DFT results

bare TiN(100), MoOF4 adsorbed, 1.16 nm² cell by transition-state theory on rev-vdW-DF2//r²SCAN+rVV10 (remark: not checked against measurements) → Arrhenius activation energy of molecular desorption at 250 °C 4.08 eV, 150 °C rate constant for desorption as the intact molecule, as log10(k/s⁻¹) -30.6, 250 °C rate constant for desorption as the intact molecule, as log10(k/s⁻¹) -21.3, 350 °C rate constant for desorption as the intact molecule, as log10(k/s⁻¹) -15.0, 450 °C rate constant for desorption as the intact molecule, as log10(k/s⁻¹) -10.5
a free-standing (100) film of 8 cation layers cut from polar orthorhombic (Pca21) ZrO2, polar axis c, with 2 H2O taken up on each face per 26 Å² cell by r²SCAN+rVV10 (remark: not checked against measurements) → formation energy relative to monoclinic P21/c bulk and gas-phase H₂O at 0 K 16.9 meV per cation, E(parent bulk) − E(monoclinic P21/c bulk) 34.8 meV per cation
reaction RuO(cymene)* → RuO* + cymene* on Ru(0001), cymene: p-cymene by harmonic transition-state theory on RPBE//rev-vdW-DF2 (remark: only an estimate, as no saddle converged) → log10 k_f(200 °C) in s⁻¹ -5.1, log10 k_f(300 °C) in s⁻¹ -1.9, log10 k_f(400 °C) in s⁻¹ 0.4, log10 of the backward rate constant in site⁻¹ s⁻¹ at 300 °C and unit coverages 0.4
clean (110) facet of W, reaction [S]* + TaCl5 → Cl* + [S]TaCl4* at a full inhibitor layer of butanethiol (bound by BuSH → C4H9* + S* + ½ H2; 2.7 per nm²), 1.48 nm² cell by optB88-vdW//r²SCAN+rVV10 (remark: not checked against measurements; the separated products may be too high) → ΔE, separated reactants → separated products 2.96 eV
loss of Cl⁻ from AlCl₂(OSiH₃) on gas-phase electron attachment to leave neutral AlCl(OSiH₃) by B2GP-PLYP-D3(BJ)//ωB97X-D3(BJ) (remark: not checked against measurements) → minimum energy thermochemically required for the reaction at 0 K 1.44 eV
O diffusion along the Σ3 (110) twist grain boundary in bcc Mo by RPBE (remark: the same calculation in r2SCAN missed its lab check) → segregation energy, E_seg, with respect to the most stable bulk site in Mo (negative for attraction) -1.37 eV
gaseous AlCl(NiPr2)⁺, singlet, cation of: chloro(diisopropylamido)aluminium by ωB97X-D3(BJ) → Al Hirshfeld charge 0.71 e, Cl Hirshfeld charge -0.07 e, Hirshfeld charge on the diisopropylamido ligand 0.36 e
monoclinic (P21/c) Hf₀.₅Zr₀.₅O₂ with Gd on 3.12% and Ga on 3.12% of cation sites and compensating vacancies on 1.56% of O sites, stress-free, one quasi-random Hf15Zr15GdGaO63 cell by HSE → mean strain-clamped static permittivity, electronic plus ionic 18.2, lowest principal static dielectric constant at constant strain 16.0, ε_2^S (static, ε_1^S ≤ ε_2^S ≤ ε_3^S, principal values) 18.7, highest principal static k value at fixed strain 20.0
hexagonal La2O3 (P-3m1), vacancy of O, on the O site with 4 La neighbours at a mean 2.39 Å, net spin 1 μB at charge -1 and 2 μB at charge -2, in a metastable form at charge -1 by r²SCAN (remark: one charge is never the lowest (negative U); the spin is unsure; a real capture probably passes through an excited state; from an extrapolated curve; such barriers missed their lab check, and real ones can be far lower) → Marcus barrier height for electron trapping at the defect with charge -1 0.08 eV
gas-phase ion-pair production with cation rearrangement (e⁻ + SiF₂(NiPr₂) → SiF₂⁻ + NiPr₂⁺ + e⁻) by PBE0-D3(BJ)//ωB97X-D3(BJ) (remark: not checked against measurements) → minimum energy thermochemically required for the reaction at 0 K 6.78 eV
amorphous InGaZnO4, In atom (with a share of the trapped electrons; neighbours O at 2.12, 2.15 and 2.19 Å; nearest metal Zn at 2.63 Å; 3.6 Å from the defect) at interstitial H (charge -1; as a hydroxyl; nearest metals Ga at 2.2 Å, Zn at 2.4 Å, Ga at 2.4 Å, In at 2.9 Å and Ga at 3.0 Å) by r²SCAN (remark: a learned potential made the glass; metals trap two of the electrons, and in HSE06 such forms are almost never as stable as charge +1; includes a lasting rearrangement of the glass) → s-electron gain inside the atomic sphere vs. the same atom with no defect 0.18
CuAl₂ (No. 140), interstitial S diffusion, in the slowest direction, within the (001) plane by r²SCAN + harmonic transition-state theory (remark: not checked against measurements; most of the impurity would be trapped at vacancies, so a measured diffusivity would be lower) → log10 diffusivity (m²/s, T = 100 °C) -34.7, log10 diffusivity (m²/s, T = 400 °C) -21.8, log10 diffusivity (m²/s, T = 800 °C) -15.8, activation energy for diffusion from the Arrhenius slope at 400 °C 2.14 eV, log10 D_0 (D_0 in m²/s, T = 400 °C) -5.8